First-principles data

Q: What does r²SCAN give for FeBi2 [I4/mcm, no. 140]?
A: The electric field gradient Vzz at Fe is 1.81 ×10²¹ V/m², the EFG asymmetry (Fe) is 0.34, the electric field gradient Vzz at Bi is -30.5 ×10²¹ V/m², the EFG asymmetry (Bi) is 0.23, the absolute value of eQV_zz/h at the bismuth nucleus is 311 MHz and the max. NQR freq. (Bi) is 51.6 MHz.